MgTi$_{4}$InC$_{2}$ (P$\bar{6}$m2), substitutional Pb impurity at the Mg site, site fraction 1/4
functional: HSE06
remark: doubtful: it includes the strain energy of another functional's geometry
ΔE$_{sub}$: -1.4 eV

Ti$_{2}$AlO (P6$_{3}$/mmc), neutral Ti-on-Al antisite defect, calculated in a cell of 32 atoms
functional: PBEsol+DMFT
largest local d moment surviving at long times in the paramagnet: 0.165 μ_B
max. d-shell μ$_{inst}$: 1.647 μ_B

Cd$_{2}$Cu$_{3}$Si (P6$_{3}$/mmc)
functional: r²SCAN
ρ$_{calc}$: 8.402 g/cm^3
average distance from each atom to its closest neighbor: 2.584 angstrom
lattice constant a: 5.084 angstrom
cell parameter along the c axis: 7.834 angstrom
average distance d$_{avg}$ from Cd to the 16 nearest atoms: 2.957 angstrom

Ba$_{2}$Ir$_{3}$O$_{9}$ (I23), substitutional Co impurity at the Ir site, site fraction 1/6
functional: r2SCAN+rVV10
remark: doubtful: it includes the strain energy of another functional's geometry
ΔE$_{sub}$: -0.5 eV